Computed values

Compound; Symmetry; Theory; Mean atomic volume [Å³/atom]
AlBi2Se4; Pbam; PBEsol; 25.2